the gas-phase reaction In(acac)3 + NH3 → In(NH2)(acac)2 + Hacac (acac: acetylacetonato) was studied in PBE0-D3(BJ)//ωB97M-V (remark: not checked against measurements; the saddle lies below the separated products; the barrier from the reactants' complex may be much higher), where its enthalpy of activation at 298 K (one step, relative to separated reactants) equals 67.9 kJ mol⁻¹. Within DD-PBE0 on HSE06 geometries, a Ge dopant on a Si site adjacent to O in an interstitial position in β-Si₃N₄ (P6₃/m) (charge -1, spin 1/2, about C1 symmetry, nucleus: N with 2 Si at 1.71 to 1.78 Å and 1 Ge at 1.82 Å, 2.17 Å from the atom with the most spin) (remark: this charge is never the stable one) is found to have a ¹⁴N isotropic hyperfine coupling constant of 8.77 MHz, an axial part b of the ¹⁴N hyperfine interaction (A∥ = a_iso + 2b) of 11.9 MHz and a local spin population from Voronoi analysis of 0.200 electrons. Within r2SCAN-D4//ωB97X-D3(BJ), gaseous WCp(NO)⁺ (doublet, cation of: (cyclopentadienyl)(nitrosyl)tungsten) is found to have an electronic energy of the sextet relative to the doublet of 0.56 eV and an Eel(quartet) − Eel(doublet) of 0.64 eV. Sc in place of Hf at the 180° domain wall on (010) in polar orthorhombic (Pca21) Hf0.5Zr0.5O2 (with the tetragonal pattern reversed and the polar layers in register, which is locally Pbca, cations ordered in planes that alternate along c, charge -1, defect at (0, 0, 0) of the non-polar parent's cell, one defect per 53 Å² of wall, wall moving with oxygen crossing the cation plane) was studied in HSE06 on r2SCAN+rVV10 geometries (remark: not checked against measurements; uncorrected for its images' field, which can attract the wall), where its Ea for the wall step through the defect, easier direction equals 0.929 eV, its Ea for the wall step through the defect, harder direction equals 0.929 eV, its highest overall energy barrier for domain-wall motion past the defect in the easier direction equals 0.929 eV and its ΔE_barrier for the DW to pass the defect, overall, harder direction equals 0.929 eV. the surface reaction cyclo[C(CHCH₃)CHCH(O)CHCHCH](ads) → cyclo[C(CHCH₂)CHCH(O)CHCHCH](ads) + H(ads) on Mo(111) was studied in RPBE//rev-vdW-DF2 (remark: not checked against measurements), where its reaction energy relative to isolated adsorbed species, without coadsorbate interactions equals -0.23 eV. Within transition-state theory on rev-vdW-DF2//r2SCAN+rVV10, 1-octanethiol adsorbed on amorphous Al₂O₃ with 7.2 OH/nm² (2.22 nm² cell) (remark: not checked against measurements; one patch of a glass that a learned potential made; the slab has a lower form) is found to have an Arrhenius E_des for intact molecular desorption at 250 °C of 1.05 eV, a log10 of the rate constant for non-dissociative desorption in s⁻¹ at 150 °C of 6.9, a log10 of the rate constant for non-dissociative desorption in s⁻¹ at 250 °C of 9.4, a log10 of the rate constant for non-dissociative desorption in s⁻¹ at 350 °C of 11.0 and a log10 of the rate constant for non-dissociative desorption in s⁻¹ at 450 °C of 12.1. Within HISS, a Sb dopant on a Ga site in ZnGaInO₄ (P2/m) (with its cations ordered, net spin 0 μB at charge +2 and 1 μB at charge +1) (remark: one charge is never the lowest (negative U); from an extrapolated curve; such values missed their lab check) is found to have an E(q = +1, Req of q = +2) − E(q = +1, Req of q = +1) of 1.25 eV and a S (q = +1, from the q = +2 geometry) of 40. Within r2SCAN+rVV10, the reaction O-[C8H11O2Si]* + HfCp(NMe2)3 → O-Hf(C5H5)(NMe2)2* + [C8H11O2Si]NMe2 (HfCp(NMe2)3 = (cyclopentadienyl)tris(dimethylamido)hafnium) at a full inhibitor layer of trimethoxy(phenyl)silane (bound by SiPh(OMe)3 + H* → SiC8H11O2* + CH4O; 2.1 per nm²) on amorphous SiO2 with 4.1 OH per nm² (1.45 nm² cell) (remark: one patch of a glass that a learned potential made; the slab has a lower form) is found to have a Bader charge of the reacting O atom at the transition state of -1.67 e, a Bader charge of the reacting Si atom at the transition state of 3.20 e, a Bader charge of the reacting Hf atom at the transition state of 2.34 e and a Bader charge of the reacting N atom at the transition state of -1.23 e. the reaction IrCp(CO)2* + H* → Ir(CO)2* + CpH* on Al/Ir-terminated IrAl(110) was studied in rev-vdW-DF2 (remark: this method missed its lab check; a much lower path may exist; DFT didn't follow the whole path), where its activation barrier with respect to the separately adsorbed reactants equals 1.85 eV. gaseous AlH2(NHtBu) (name: (tert-butylamido)dihydridoaluminium) was studied in r2SCAN-D4//ωB97X-D3(BJ) (remark: not checked against measurements; the ion is at best metastable), where its electron affinity (adiabatic) equals 0.09 eV and its E(neutral) − E(anion) at the anion's equilibrium geometry equals 0.74 eV. gaseous InMe(OMe)2 was studied in PBE0-D3(BJ), where its molecular dipole equals 1.02 D, its E_HOMO equals -7.17 eV, its calculated HOMO/LUMO gap, ΔEH-L equals 6.05 eV, its vibrational zero-point energy equals 309.1 kJ mol⁻¹, its standard molar entropy at 298 K equals 441 J/(mol K) and its harmonic wavenumber of the strongest infrared band equals 1136 cm^-1. Within binary-encounter-Bethe (BEB) theory on Hartree-Fock orbitals with an ωB97M-V threshold, gaseous AuMe(CNMe) (name: methyl(methyl isocyanide)gold) (remark: not checked against measurements; Hartree-Fock's electronic state may differ from DFT's) is found to have an electron-impact total ionization cross section (TICS) at 70 eV of 15.2 Å², an electron-impact total ionization cross section (TICS) at 100 eV of 14.9 Å², an electron-impact total ionization cross section (TICS) at 200 eV of 12.1 Å², an electron-impact total ionization cross section (TICS) at 500 eV of 7.24 Å² and an electron-impact total ionization cross section (TICS) at 1000 eV of 4.43 Å².